Compound	Symmetry	Functional	Vibrational free energy at 50 K [meV per atom]	Vibrational free energy at 100 K [meV per atom]	Vibrational free energy at 200 K [meV per atom]	Vibrational free energy at 298 K [meV per atom]	Vibrational free energy at 600 K [meV per atom]	Vibrational free energy at 1000 K [meV per atom]
DyNiBi	F-43m	r²SCAN	22	17	-8	-44	-199	-464